r2SCAN run on (111)-oriented BiIn2Pr surface [P4/mmm, #123] (remark: on (111), O next to Pr, H to In and Pr) finished: dissociative adsorption barrier of gas-phase H2O (r2SCAN) = 0.31 eV, H2O dissociation barrier relative to the adsorbed molecule at the r2SCAN level = 1.03 eV, H2O dissociation TS energy (r2SCAN) = 0.313 eV
r²SCAN+rVV10 run on parkerite-type Bi2Rh3S2 finished: E_form = -0.4 eV per atom